Formula & Functional & Remark & Result \\
\hline
gas-phase oxidative addition Rh(C2H4)Cp + SiHCl3 → RhH(SiCl3)(C2H4)Cp & PW6B95-D3(BJ)//ωB97X-D3(BJ) & the same calculation in ωB97M-V missed its lab check on activation energies & activation enthalpy ΔH‡ at 298 K for the singlet pathway from isolated reactants -26.0 kJ mol⁻¹ \\
vapor-phase ligand metathesis of Mo(CH$_3$)F$_5$ with Al(CH$_3$)$_3$ giving Mo(CH$_3$)$_2$F$_4$ and Al(CH$_3$)$_2$F & PBE0-D3(BJ)//ωB97X-D3(BJ) (ωB97X-V for some structures) & not checked against measurements & activation enthalpy ΔH‡ at 298 K for the singlet pathway from isolated reactants -40.5 kJ mol⁻¹ \\
reaction of W(OH)Cl4 with H2O to form W(OH)2Cl3 and HCl in the gas phase & CCSD(T)//ωB97X-D3(BJ) & the same calculation in ωB97M-V missed its lab check on activation energies; strong spin-orbit coupling is left out; its basis overbinds saddles with such heavy atoms, so the barrier is probably too low & ΔH‡(298 K) relative to separated reactants on the doublet surface -1.1 kJ mol⁻¹ \\
WHF$_5$ + H$_2$ → WH$_2$F$_4$ + HF (gas-phase protonolysis) & PBE0-D3(BJ)//ωB97X-D3(BJ) & the same calculation in ωB97M-V missed its lab check on activation energies & activation enthalpy ΔH‡ at 298 K for the singlet pathway from isolated reactants 95.8 kJ mol⁻¹ \\